Compound	Symmetry	Functional	Remark	Bulk over shear modulus	Longitudinal sound speed [km/s]	Transverse sound speed [km/s]	Mean sound speed [km/s]	Debye temperature [K]	Minimum lattice thermal conductivity [W/(m K)]
Ta6Ni16Si7	Fm-3m	r²SCAN	metallic, and in good metals electrons carry most of the heat	1.90	6.31	3.51	3.90	509	1.4
Ti6MnCo5	Immm, #71	r²SCAN	metallic, and in good metals electrons carry most of the heat	1.81	6.48	3.65	4.06	511	1.4